The reaction SnI* + F* + SiI4(g) → SnI2* + SiFI3(g) at a top Sn atom (originally bonded to 6 F) on SnF$_4$ (001) surface (1.65 nm² cell) was studied in rev-vdW-DF2//r²SCAN+rVV10 (remark: not checked against measurements; a state may be metastable), where its ΔE$_{rxn}$ for the ligand-uptake step equals -0.01 eV.
Within rev-vdW-DF2//r²SCAN+rVV10, the reaction La* + Cl* + H2O(g) → La(OH)* + HCl(g) at a top La atom (originally bonded to 8 Cl) on LaCl$_3$ (10-10) surface (1.96 nm² cell) (remark: not checked against measurements) is found to have a ΔE$_{rxn}$ for the ligand-uptake step of 0.33 eV.
The reaction Mn(CH3COO)* + Cl* + CH3COOH(g) → Mn(CH3COO)2* + HCl(g) at a top Mn atom (originally bonded to 5 Cl) on MnCl$_2$ (10-14) surface (1.58 nm² cell) was studied in r²SCAN+rVV10 (remark: not checked against measurements), where its ΔE$_{rxn}$ for the ligand-uptake step equals 0.14 eV.
Within r²SCAN+rVV10, the reaction Si* + Htfac(g) → Si(tfac)* + H* (on O) (tfac = trifluoroacetylacetonate) at a top Si atom (originally bonded to 4 O) on amorphous SiO2 with 1.4 free OH per nm² (1.45 nm² cell) (remark: not checked against measurements; one patch of a glass that a learned potential made; the site is in a strained three-membered ring; the surface is metastable, as it has a lower form) is found to have a ΔE$_{rxn}$ for the ligand-uptake step of -1.68 eV.
Within ωB97M-V//r²SCAN+rVV10, the reaction YH* + F* + H2(g) → YH2* + HF(g) at a top Y atom (originally bonded to 3 O and 3 F) on F-terminated bixbyite Y$_2$O$_3$(111) (3.1 F nm⁻²) (1.94 nm² cell) (remark: not checked against measurements) is found to have a ΔE$_{rxn}$ for the ligand-uptake step of 2.38 eV.
Within r²SCAN+rVV10, the reaction Pd* + THF(g) → Pd(THF)* at a top Pd atom (originally bonded to 4 Cl) on α-PdCl2(110) (1.55 nm² cell) (remark: not checked against measurements; a state may be metastable) is found to have a ΔE$_{rxn}$ for the ligand-uptake step of -0.08 eV.
Within ωB97M-V//r²SCAN+rVV10, the reaction AlBr2* + F* + SiBr4(g) → AlBr3* + SiFBr3(g) at a top Al atom (originally bonded to 3 F and 3 O) on α-Al$_2$O$_3$(0001) slab with a fluorinated surface holding 10.2 F per nm² (in a rebuilt form of the surface, 1.37 nm² cell) (remark: not checked against measurements; a state may be metastable; the surface has many rebuilt forms, and lower ones may exist) is found to have a ΔE$_{rxn}$ for the ligand-uptake step of 0.09 eV.
The reaction Fe(acac)* + F* + Sn(acac)2(g) → Fe(acac)2* + SnF(acac)(g) at a top Fe atom (originally bonded to 5 F) on FeF3(01-12) at its fivefold site (1.33 nm² cell) was studied in rev-vdW-DF2//r²SCAN+rVV10 (remark: not checked against measurements; a state may be metastable; crowded by its periodic images), where its ΔE$_{rxn}$ for the ligand-uptake step equals 0.27 eV.
The reaction Ni(C2H5)* + Cl* + C2H6(g) → Ni(C2H5)2* + HCl(g) at the added Ni atom (originally bonded to 4 Cl) on NiCl$_2$(10-14) slab with one more NiCl$_2$ unit (1.44 nm² cell) was studied in rev-vdW-DF2//r²SCAN+rVV10 (remark: not checked against measurements), where its ΔE$_{rxn}$ for the ligand-uptake step equals 1.47 eV.
The reaction Fe(OCH3)* + CH3OH(g) → Fe(OCH3)2* + H* (on O) at a top Fe atom (originally bonded to 5 O) on bare α-Fe2O3(01-12) (1.35 nm² cell) was studied in rev-vdW-DF2//r²SCAN+rVV10 (remark: not checked against measurements), where its ΔE$_{rxn}$ for the ligand-uptake step equals -0.56 eV.
The reaction Zr(CF3COO)* + F* + CF3COOH(g) → Zr(CF3COO)2* + HF(g) at a top Zr atom (originally bonded to 6 F; already out on the surface, 6.4 Å from its lattice site) on fluorinated monoclinic ZrO$_2$(-111) surface at a F coverage of 18.0 nm⁻² (in a rebuilt form of the surface, 1.33 nm² cell) was studied in HSE06-D3(BJ)//r²SCAN+rVV10 (remark: not checked against measurements; a state may be metastable; the surface has many rebuilt forms, and lower ones may exist; the surface is metastable, as it has a lower form), where its ΔE$_{rxn}$ for the ligand-uptake step equals -0.36 eV.
Within RPBE//r²SCAN+rVV10, the reaction Cu* + PMe3(g) → Cu(PMe3)* at a top Cu atom (originally bonded to 3 Cl) on CuCl(110) (1.60 nm² cell) (remark: not checked against measurements; the whole slab distorted, so it may not be the real surface) is found to have a ΔE$_{rxn}$ for the ligand-uptake step of -0.68 eV.
The reaction Hf(OH)2* + F* + H2O(g) → Hf(OH)3* + HF(g) at a top Hf atom (originally bonded to 6 F) on HfF4(100) (1.52 nm² cell) was studied in RPBE//r²SCAN+rVV10 (remark: not checked against measurements), where its ΔE$_{rxn}$ for the ligand-uptake step equals 0.42 eV.
The reaction CrCl* + F* + HCl(g) → CrCl2* + HF(g) at a top Cr atom (originally bonded to 5 F) on CrF$_3$(01-12) (5-fold-coordinated site) (1.27 nm² cell) was studied in HSE06-D3(BJ)//r²SCAN+rVV10 (remark: not checked against measurements; a state may be metastable), where its ΔE$_{rxn}$ for the ligand-uptake step equals 0.28 eV.
The reaction Ga* + Cl* + HNMe2(g) → Ga(NMe2)* + HCl(g) at a top Ga atom (originally bonded to 3 N and 2 Cl) on GaN(0001), with three Cl for every four top Ga atoms (1.05 nm² cell) was studied in ωB97M-V//r²SCAN+rVV10 (remark: not checked against measurements; the polar slab has an unscreened field), where its ΔE$_{rxn}$ for the ligand-uptake step equals 1.20 eV.
The reaction ZnBr* + F* + SiBr4(g) → ZnBr2* + SiFBr3(g) at the added Zn atom (originally bonded to 5 F) on ZnF$_2$(110) slab with one more ZnF$_2$ unit (1.65 nm² cell) was studied in RPBE//r²SCAN+rVV10 (remark: not checked against measurements), where its ΔE$_{rxn}$ for the ligand-uptake step equals -0.76 eV.
The reaction Pb* + F* + SiCl4(g) → PbCl* + SiFCl3(g) at a top Pb atom (originally bonded to 7 F) on β-PbF2(111) (1.35 nm² cell) was studied in ωB97M-V//r²SCAN+rVV10 (remark: not checked against measurements; may include a rearrangement of the surface), where its ΔE$_{rxn}$ for the ligand-uptake step equals -0.94 eV.
Within ωB97M-V//r²SCAN+rVV10, the reaction GaI2* + F* + HI(g) → GaI3* + HF(g) at the added Ga atom (originally bonded to 6 F) on GaF$_3$(01-12) slab with one more GaF$_3$ unit (2.01 nm² cell) (remark: not checked against measurements; a state may be metastable) is found to have a ΔE$_{rxn}$ for the ligand-uptake step of 0.04 eV.
The reaction Sc(Me2amd)2* + H(Me2amd)(g) → Sc(Me2amd)3* + H* (on O) (Me2amd = N,N'-dimethylacetamidinate) at a top Sc atom (originally bonded to 5 O) on clean Sc$_2$O$_3$(111), bixbyite (D5_3) structure (1.67 nm² cell) was studied in rev-vdW-DF2//r²SCAN+rVV10 (remark: not checked against measurements; a state may be metastable), where its ΔE$_{rxn}$ for the ligand-uptake step equals -0.06 eV.
The reaction Zr(NMe2)* + F* + Ga(NMe2)3(g) → Zr(NMe2)2* + GaF(NMe2)2(g) at a top Zr atom (originally bonded to 6 F) on amorphous-state ZrF$_4$ (1.39 nm² cell) was studied in ωB97M-V//r²SCAN+rVV10 (remark: not checked against measurements; a state may be metastable; one site of one small amorphous model), where its ΔE$_{rxn}$ for the ligand-uptake step equals 0.46 eV.
Within RPBE//r²SCAN+rVV10, the reaction Sn* + F* + HNMe2(g) → Sn(NMe2)* + HF(g) at a top Sn atom (originally bonded to 5 O and 1 F) on fluorinated rutile SnO$_2$(110) slab with 9.3 surface F per nm² (1.29 nm² cell) (remark: not checked against measurements; a ligand is more a radical than an anion; electrons also move or pair; its electronic state is in doubt; sensitive to the slab's thickness) is found to have a ΔE$_{rxn}$ for the ligand-uptake step of 0.08 eV.